Computed values

the gas-phase ion-pair formation e⁻ + MgH(iPr) → Mg(iPr)⁺ + H⁻ + e⁻ / CCSD(T)//ωB97X-D3(BJ) (remark: not checked against measurements) / Eth (thermochemical, 0 K): 8.45 eV
non-crystalline In–Ga–Zn oxide with [In]:[Ga]:[Zn] = 1:1:2, Zn atom (neighbours O at 1.94, 1.95 and 1.99 Å; nearest metal Ga at 2.94 Å; 1.75 Å from the defect) with the most spin in its sphere at an O vacancy (charge +1; the missing O was bonded to 1 In and 2 Zn; nearest metals Zn at 1.7 Å, Zn at 2.2 Å, In at 2.2 Å, Zn at 2.8 Å and In at 3.2 Å) / HSE06 on r2SCAN geometries (remark: not checked against measurements; a learned potential made the glass; it may ionize in a larger cell; the isotropic part lacks core polarization; this form is never the stable one in HSE06) / isotropic value of the ⁶⁷Zn hyperfine A tensor: 292 MHz / ⁶⁷Zn hyperfine tensor eigenvalue closest to zero: 283 MHz / intermediate-magnitude principal component of the zinc-67 hyperfine interaction: 285 MHz / principal ⁶⁷Zn hyperfine coupling constant of largest magnitude: 308 MHz
Si(100)(2×1)-H, one H atop each dimer atom, etch step (*Si)2(*SiH)GeF + HF(g) → (*Si)(*SiH)GeF2 + *SiH (HF breaking the Ge-Si back bond; Ge in place of the reacting Si atom), A = 1.18 nm² per surface cell / r2SCAN+rVV10 (remark: not checked against measurements) / E_ads before reaction (negative = bound): -0.56 eV / energy change from the separated reactants to the product: -0.07 eV
Al-terminated C15 Al2Sc(111) with a flat, clean surface, terminated with the top layer 1.64 Å above the next ((Sc)) layer, (1×1) surface cell / LAK + Boltzmann transport (remark: the same calculation in r2SCAN missed its lab check on pure metals) / 1 - p (0 for a specular surface): 0.520 / surface-scattering contribution to the resistivity–thickness product per surface, thick-film limit: 13.73 μΩ cm nm / 1 - p, unrelaxed (0 for a specular surface): 0.517 / (ρ − ρ_bulk)·d per surface of a thick film in the fully diffuse limit: 26.42 μΩ cm nm
the aqueous cleavage of the Si-N bond of Si(OH)3-N(SiH3)2 (a cluster model of silicon nitride) by H2F3⁻, 3 further explicit waters, etchant at 1 mol/L, associative path / ωB97M-V/SMD//B3LYP-D4 (remark: this method missed its lab check; the change with temperature is unreliable; ωB97M-V's Si-N barriers are far below those from measured etch rates) / effective activation Gibbs energy at 80 °C (maximum rise above the lowest preceding minimum, reactants included): 62.4 kJ/mol / common logarithm of the transition-state theory (TST) rate per bond per second in 1 molar etchant at 80 °C: 3.6
amorphous gallium zinc oxide (2:1 Ga:Zn) with one O replaced by N, O site, originally CN = 3 with r(O–Ga) = 1.82, 1.84 Å and r(O–Zn) = 1.95 Å, EC − EF = 0, w.r.t. ½N2 and ½O2 / HSE06 (remark: a learned potential made the glass; not checked against measurements, and a related check on crystals missed; one site in one model) / formation energy of the defect in the +1 charge state: 6.10 eV / formation energy of the defect in the -1 charge state: 3.55 eV
ClF3 adsorbed on α-cristobalite SiO2(101) with 4.9 Si-CH3 per nm², coverage 0.61 per nm², reacted: split into FCl (unbound), CH3F (with CH3 from the surface, unbound) and F (on Si), 2 Cl-F bonds opened / HSE06-D3//r2SCAN+rVV10 (remark: not checked against measurements; other products may be lower) / reactive chemisorption energy, gas-phase reference (negative = exothermic): -5.03 eV
5-layer stack of MoS2 in AbA CaC AcA BaB AbA stacking, stacking sequence read from the bottom up, capital letters denote anions / rev-vdW-DF2 (remark: not checked against measurements) / fixed lattice constant (a = a_monolayer): 3.163 angstrom / binding energy per pair of adjacent layers: 22.71 meV Å⁻² / ΔV (top vacuum − bottom vacuum): 126.1 mV / vertical electric polarisation P_2D (upwards taken as positive): 1.117 pC/m
bare Ir(111), ordered monolayer of the thiol C12H26S (R-SH → RS* + ½ H2, R = dodecyl), 4.49 molecules per nm², 2 per cell / rev-vdW-DF2 (remark: this kind of calculation missed its lab check; such changes were mostly too negative) / WF shift vs. uncoated substrate: -2.12 eV
N/Ru(10-11) adlayer system with atomic N, lateral cell area: 0.93 nm² / optB88-vdW//rev-vdW-DF2 / average formation energy per adsorbate with respect to N2 gas, 1.1 adsorbates/nm²: -1.09 eV / average formation energy per adsorbate with respect to N2 gas, 4.3 adsorbates/nm²: -0.95 eV / average formation energy per adsorbate with respect to N2 gas, 7.6 adsorbates/nm²: -0.74 eV / average formation energy per adsorbate with respect to N2 gas, 8.6 adsorbates/nm²: -0.68 eV / average formation energy per adsorbate with respect to N2 gas, 9.7 adsorbates/nm²: -0.53 eV / average formation energy per adsorbate with respect to N2 gas, 11.9 adsorbates/nm²: -0.22 eV
HfZrO4 (P-1), interstitial Mg, an ordered alloy / DD-RSH-CAM (remark: the carriers may be the host's own; a lower state may be missing; a charge may not be stable; this method missed its lab check) / E(+2/+1) - E_VBM: 5.45 eV / E_CBM - E(+2/+1): 1.06 eV / E(+1/0) - E_VBM: 5.62 eV / E_CBM - E(+1/0): 0.90 eV
4H-SiC (P63mc), O on C's site, on the quasi-cubic site of C, net spin 1 μB at charge +1 and 0 μB at charge 0, in a metastable form at charge +1 / HISS (remark: such values missed their lab check) / photoluminescence linewidth at 0 K for recombination of a valence-band hole with the defect in charge state 0: 0.54 eV